First-principles data

With PBEsol, we obtain for C2NbTiW2 (Pm) a volume of 12.7 Å³/atom.
With r²SCAN+SOC, we obtain for AgCa2Pt3 (R-3m) a volume of 19.2 Å³/atom.
With PBEsol, we obtain for KRbSe5 (Cm) a volume of 28.8 Å³/atom.
With AM05, we obtain for Ta4W5 (P-3m1) a volume of 16.4 Å³/atom.
With PET-OMat-S (machine-learned potential), we obtain for CrHfN (P4/nmm) a volume of 12.0 Å³/atom.
With PBEsol, we obtain for Au3VSSe3 (R3m) a volume of 25.6 Å³/atom.
With HISS+SOC, we obtain for AgGaPt2 (P4/mmm) a volume of 15.3 Å³/atom.
Calculations on HTeY (P-6m2) (-3.6% uniaxial strain along [0001]) with PBEsol yield a volume of 18.4 Å³/atom.
Calculations on double perovskite strontium aluminum niobate (+1.5% uniaxial strain along [111]) with PET-MAD-S 1.6+D3(BJ) (machine-learned potential) yield a volume of 11.8 Å³/atom.
Calculations on AuCoSn (I4/mmm) with PBEsol yield a volume of 16.7 Å³/atom.
With r²SCAN, we obtain for ordered Al0.4In0.2Ga0.4As (Cm) a volume of 23.8 Å³/atom.
With r²SCAN, we obtain for AlGaNP (Pmc21) (at 6 GPa) a volume of 14.5 Å³/atom.
With LDA, we obtain for CaCoRuSi2 (I-4m2) a volume of 15.3 Å³/atom.
Calculations on lanthanum lutetium oxide (P3m1) with PBEsol yield a volume of 14.3 Å³/atom.
Calculations on MoTaTiW (Pmmm) with HSEsol yield a volume of 15.9 Å³/atom.
Calculations on Co2ILa2 (P-6m2) with SCAN yield a volume of 25.1 Å³/atom.
With r²SCAN+D3(BJ)-ATM, we obtain for K3O9SbTa2 (P-3m1) a volume of 12.5 Å³/atom.
Calculations on Ge2HfO8Si (P2/m) with PBEsol yield a volume of 9.8 Å³/atom.
With r²SCAN, we obtain for TlHF2 (R-3m) (-0.5% uniaxial strain along [0001]) a volume of 19.4 Å³/atom.
Calculations on Ba2ZnTe2F2 (P-4m2) with PBEsol yield a volume of 25.8 Å³/atom.
Calculations on BrClH2Na4O2 (Pm) (-1% uniaxial strain along [010]) with LDA yield a volume of 14.6 Å³/atom.
Calculations on PtAuSn4 (P4/mmm) with rVV10 yield a volume of 25.7 Å³/atom.
Calculations on ordered In0.8Al0.2As0.4P0.6 (Imm2) with LDA yield a volume of 24.9 Å³/atom.
Calculations on CuGaSTe (I212121) with PBEsol yield a volume of 22.3 Å³/atom.